First-principles data

AgGa2PSe2 (space group No. 119) | DFT-HSE06 | calculated band gap 1.31 eV
NbPt6W (space group No. 123) | MVS | calculated band gap 0.00 eV
Ag8CuSn3 (space group P3m1), at 2 GPa | DFT (LDA) | calculated band gap 0.00 eV
BaCaSnBiO6 (space group F-43m) | r2SCAN-L | calculated band gap 0.00 eV
Pb3Si3Sn2 (space group No. 38), -0.75% biaxial strain in the (001) plane | DFT-HSE06 | calculated band gap 0.00 eV
MoTi2Zr (space group No. 123) | DFT-HSE06 | calculated band gap 0.00 eV
Ir5Ag (space group P4/mmm), on the lattice of Ir5Cu | DFT-HSE06 | calculated band gap 0.00 eV
NaNbS2 (space group No. 187), -2% biaxial strain in the (0001) plane | DFT (LDA) | calculated band gap 0.48 eV